Calculated properties

* triclinic Zn23Sr11Tl2O36 [P1]: G0W0 with the Bethe-Salpeter equation (from r2SCAN) theoretical G0W0+BSE optical gap 2.45 eV, theoretical excitonic binding energy entering the optical bandgap 0.30 eV
* orthorhombic CoTiGe [Pnma]: r2SCAN crystal density 7.25 g/cm³, energy above the lowest-energy combination of other phases 7 meV atom⁻¹, cohesive energy of the solid 5.00 eV per atom, N(E_F) 0.49 per eV per atom